GGA-PBEsol predicts that B diffusion along the Σ19 (116)[1-10] symmetric tilt grain boundary in bcc Mo (remark: the same calculation in r2SCAN missed its lab check; may depend on the cell's width) has an interstitial B migration energy along [33-1] of 3.21 eV. GGA-PBEsol predicts that boundary diffusion of B along the Σ13 (510)[001] symmetric tilt GB in body-centered cubic W (remark: the same calculation in r2SCAN missed its lab check) has an interstitial B migration energy along [001] of 3.11 eV and an interstitial B migration energy along [1-50] of 4.37 eV. RPBE gives boron diffusion in bulk face-centered cubic iridium (remark: the same calculation in r2SCAN missed its lab check) a B interstitial migration energy barrier of 2.26 eV.